{"formula": "amorphous Si78H12O10 at 2.380 g/cm³", "xc": "r2SCAN+rVV10", "remark": "a learned potential made the glass", "Young's modulus [GPa]": 103, "mean bond distance [Å]": 2.248, "per-atom formation energy [eV/atom]": -0.181, "P [GPa]": 3.5}
{"formula": "amorphous Si57H26N17 at 2.243 g/cm³", "xc": "r2SCAN+rVV10", "remark": "a learned potential made the glass", "Young's modulus [GPa]": 96.3, "mean bond distance [Å]": 2.110, "per-atom formation energy [eV/atom]": -0.156, "P [GPa]": 2.1}
{"formula": "amorphous C45Si39B16 at 2.735 g/cm³", "xc": "r2SCAN+rVV10", "remark": "a learned potential made the glass", "Young's modulus [GPa]": 289, "mean bond distance [Å]": 1.872, "per-atom formation energy [eV/atom]": 0.161, "P [GPa]": -6.3}
{"formula": "a-N₃₆Si₆₄ (2.550 g/cm3)", "xc": "r2SCAN+rVV10", "remark": "a learned potential made the glass", "Young's modulus [GPa]": 161, "average number of nearest neighbors per atom": 3.65, "mean bond distance [Å]": 2.009, "per-atom formation energy [eV/atom]": -0.518, "P [GPa]": -2.7}
{"formula": "a-Si₀.₅₅H₀.₄₅ (1.650 g/cm3)", "xc": "r2SCAN+rVV10", "remark": "a learned potential made the glass", "Young's modulus [GPa]": 37.4, "average number of nearest neighbors per atom": 3.98, "mean bond distance [Å]": 2.349, "per-atom formation energy [eV/atom]": 0.157, "P [GPa]": -0.035}
{"formula": "amorphous H44Si27C24N5 at 2.142 g/cm³", "xc": "r2SCAN+rVV10", "remark": "a learned potential made the glass", "Young's modulus [GPa]": 123, "mean bond distance [Å]": 1.861, "per-atom formation energy [eV/atom]": -0.136, "P [GPa]": 2.2}
{"formula": "a-B₄₉N₃₀Si₁₄O₇ (2.915 g/cm3)", "xc": "r2SCAN+rVV10", "remark": "a learned potential made the glass", "Young's modulus [GPa]": 330, "mean bond distance [Å]": 1.682, "per-atom formation energy [eV/atom]": -0.667, "P [GPa]": 7.3}
{"formula": "a-N₃₁Si₆₉ (2.540 g/cm3)", "xc": "r2SCAN+rVV10", "remark": "a learned potential made the glass", "Young's modulus [GPa]": 157, "average number of nearest neighbors per atom": 3.67, "mean bond distance [Å]": 2.061, "per-atom formation energy [eV/atom]": -0.405, "P [GPa]": -2.7}
{"formula": "a-C₅₀H₂₉Si₁₁O₁₀ (1.950 g/cm3)", "xc": "r2SCAN+rVV10", "remark": "a learned potential made the glass", "Young's modulus [GPa]": 84.8, "mean bond distance [Å]": 1.583, "per-atom formation energy [eV/atom]": -0.233, "P [GPa]": 1.6}
{"formula": "a-C₂₀N₁₉Si₆₁ (2.588 g/cm3)", "xc": "r2SCAN+rVV10", "remark": "a learned potential made the glass", "Young's modulus [GPa]": 186, "mean bond distance [Å]": 2.006, "per-atom formation energy [eV/atom]": -0.155, "P [GPa]": -6.4}
{"formula": "a-C₃₆N₁₄Si₅₀ (2.302 g/cm3)", "xc": "r2SCAN+rVV10", "remark": "a learned potential made the glass", "Young's modulus [GPa]": 171, "mean bond distance [Å]": 1.916, "per-atom formation energy [eV/atom]": 0.0618, "P [GPa]": -9.3}
{"formula": "a-B₀.₄₆C₀.₄₆H₀.₀₈ (2.872 g/cm3)", "xc": "r2SCAN+rVV10", "remark": "a learned potential made the glass", "Young's modulus [GPa]": 511, "average number of nearest neighbors per atom": 4.63, "mean bond distance [Å]": 1.630, "per-atom formation energy [eV/atom]": 0.420, "P [GPa]": 25}
{"formula": "a-Si₀.₅₂N₀.₂₂H₀.₂₆ (2.080 g/cm3)", "xc": "r2SCAN+rVV10", "remark": "a learned potential made the glass", "Young's modulus [GPa]": 85.1, "average number of nearest neighbors per atom": 3.68, "mean bond distance [Å]": 2.049, "per-atom formation energy [eV/atom]": -0.280, "P [GPa]": -0.52}
{"formula": "a-Si₅₈C₂₂H₁₂O₈ (2.474 g/cm3)", "xc": "r2SCAN+rVV10", "remark": "a learned potential made the glass", "Young's modulus [GPa]": 152, "mean bond distance [Å]": 2.050, "per-atom formation energy [eV/atom]": -0.162, "P [GPa]": -1.1}
{"formula": "a-Te₈₇Sb₁₃", "xc": "r2SCAN+rVV10", "remark": "a learned potential made the glass", "Young's modulus [GPa]": 20.5, "average number of nearest neighbors per atom": 2.42, "mean bond distance [Å]": 2.880, "per-atom formation energy [eV/atom]": 0.0860}
{"formula": "a-Si₀.₄₁B₀.₀₇N₀.₀₉H₀.₄₃ (1.956 g/cm3)", "xc": "r2SCAN+rVV10", "remark": "a learned potential made the glass", "Young's modulus [GPa]": 65.5, "average number of nearest neighbors per atom": 3.93, "mean bond distance [Å]": 2.110, "per-atom formation energy [eV/atom]": -0.0335, "P [GPa]": 2.8}